* wurtzite GaN in P63mc, N on Ga's site, charge -2, spin 1, about C1 symmetry, nucleus: Ga with 4 N at 1.91 to 1.93 Å, 1.91 Å from the atom with the most spin: HSE (remark: the state is in doubt; the ground state is unsure; the isotropic part lacks core polarization) A_iso(⁶⁹Ga) 178 MHz, b(⁶⁹Ga) (axial hf term, A∥ = a + 2b) 16.1 MHz
* beta-gallium(III) oxide in C2/m, carbon interstitial, charge +1, spin 1/2, about C1 symmetry, nucleus: Ga with 6 O at 1.92 to 2.14 Å, 4.58 Å from the atom with the most spin: r²SCAN on HSE06 geometries (remark: this charge is never the stable one; the isotropic part lacks core polarization; in a test radical the isotropic part was over 25% off the all-electron value) A_iso(⁶⁹Ga) 62.5 MHz, b(⁶⁹Ga) (axial hf term, A∥ = a + 2b) 1.90 MHz
* GaAs (gallium arsenide), iron interstitial, charge +2, spin 2, about C3v symmetry, nucleus: Ga with 4 As at 2.43 to 2.54 Å and 1 Fe at 2.86 Å, 2.86 Å from the atom with the most spin, mean of 3 alike: DD-PBE0 on HSE06 geometries (remark: the isotropic part lacks core polarization) A_iso(⁶⁹Ga) 1.78 MHz, b(⁶⁹Ga) (axial hf term, A∥ = a + 2b) 2.50 MHz